| compound | symmetry | functional | calculated bandgap [eV] |
|---|---|---|---|
| Cs4Au2PBi | Amm2, orthorhombic | rMS-RPBEl | 1.09 |